Q: What does LDA give for ScClI2 in C2/m?
A: The volume is 32.8 Å³ per atom.

Task: estimate the HISS result for IrRhPt10 in C2/m.
Answer: density of states within about 0.4 eV of the Fermi level 0.966 states/eV per atom

Q: What does HSE give for MgGa3 in Pm-3m?
A: The density of states within about 0.2 eV of the Fermi level is 0.303 states/eV per atom.

Q: What does r²SCAN give for CsNO3 in Pmmn (+2% biaxial strain in the (100) plane, other dimensions held)?
A: The static dielectric constant is 6.1.
Experiment gives unstrained CsNO3 (P31) a static permittivity of 9.4 (in the basal plane, 298 K, at 0.5 MHz).